Relaxed structures from a DFT study of the reaction CH3CH2OH* → CH3CHOH* + H* on Ru(0001) precovered with 4.9 C2H5 per nm²

They can include metastable forms and reference structures, such as a clean host or a free molecule. Learned potentials proposed many of the starting structures, and made any amorphous part.

A slab (C10H25Ru64), relaxed in rev-vdW-DF2 with the first 32 atoms held:
99
Lattice="10.8425 0 0 -5.4212 9.3898 0 0 0 25" pbc="T T F"
Ru 0 1.565 6
Ru 2.711 1.565 6
Ru 5.421 1.565 6
Ru 8.132 1.565 6
Ru -1.355 3.912 6
Ru 1.355 3.912 6
Ru 4.066 3.912 6
Ru 6.777 3.912 6
Ru -2.711 6.26 6
Ru 0 6.26 6
Ru 2.711 6.26 6
Ru 5.421 6.26 6
Ru -4.066 8.607 6
Ru -1.355 8.607 6
Ru 1.355 8.607 6
Ru 4.066 8.607 6
Ru 1.355 0.783 8.138
Ru 4.066 0.783 8.138
Ru 6.777 0.783 8.138
Ru 9.487 0.783 8.138
Ru 0 3.13 8.138
Ru 2.711 3.13 8.138
Ru 5.421 3.13 8.138
Ru 8.132 3.13 8.138
Ru -1.355 5.477 8.138
Ru 1.355 5.477 8.138
Ru 4.066 5.477 8.138
Ru 6.777 5.477 8.138
Ru -2.711 7.825 8.138
Ru 0 7.825 8.138
Ru 2.711 7.825 8.138
Ru 5.421 7.825 8.138
Ru 4.058 3.902 10.247
Ru -1.357 8.606 10.239
Ru 4.047 8.594 10.24
Ru 0.009 1.538 10.263
Ru 2.701 1.561 10.261
Ru 5.439 1.571 10.274
Ru 8.149 1.555 10.251
Ru -1.363 3.925 10.266
Ru 1.372 3.907 10.278
Ru 6.784 3.905 10.305
Ru -0.02 6.245 10.279
Ru 5.416 6.247 10.269
Ru -2.7 6.255 10.265
Ru 2.714 6.259 10.288
Ru -4.052 8.612 10.265
Ru 1.381 8.611 10.275
Ru 1.386 0.802 12.322
Ru 4.065 0.78 12.325
Ru 0.003 3.078 12.309
Ru 5.398 3.147 12.344
Ru 8.13 3.094 12.344
Ru 1.323 5.501 12.345
Ru 4.032 5.473 12.348
Ru 6.81 5.495 12.338
Ru 0.012 7.833 12.282
Ru 5.427 7.844 12.323
Ru 2.724 7.851 12.324
Ru 6.715 0.743 12.386
Ru 9.473 0.818 12.352
Ru 2.741 3.132 12.382
Ru -1.302 5.476 12.4
Ru -2.792 7.801 12.357
C 9.571 2.067 14.08
C 3.895 3.851 14.075
C -3.975 7.188 14.081
C 5.529 0.318 14.164
H 4.402 0.622 14.201
H -0.41 2.838 14.162
H 4.98 3.462 14.219
H 4.048 4.996 14.226
H 5.764 7.537 14.206
H 8.654 2.719 14.303
H 0.875 5.632 14.302
C -0.272 5.74 14.297
H 6.764 6.051 14.265
H 0.05 8.621 14.415
H -0.4 6.818 14.512
H 6.295 2.078 15.245
H 9.135 0.322 15.345
H -0.003 0.791 15.29
C 9.813 1.185 15.321
C -3.289 7.739 15.345
H -3.291 8.839 15.325
C 6.129 1.003 15.405
H 3.051 2.332 15.401
C 3.179 3.423 15.371
H 2.179 3.877 15.424
H -2.243 7.409 15.41
H -1.843 4.844 15.547
H 7.099 0.55 15.647
H -0.287 3.997 15.649
C -0.751 4.987 15.551
H 5.472 0.881 16.285
H 9.687 1.759 16.258
H 3.747 3.733 16.268
H -3.807 7.406 16.262
H -0.49 5.554 16.462
